Calculations on Nb6O3Si2C (C2, monoclinic) with GGA-PBEsol (remark: doubtful: the cell and its end members may not have kept one structure) yield an energy of mixing from Nb2OC and Nb2OSi in the Imm2 structure of 104.2 meV/atom.